DFT results

excess Rh atom in non-crystalline Y₂Si₂O₇, charge state +3, averaged over the lowest-energy site in each cell by DFT (r2SCAN) (remark: this method missed its lab check; a learned potential made the glass) → shortest Rh–X distance (X = any atom) 1.98 angstrom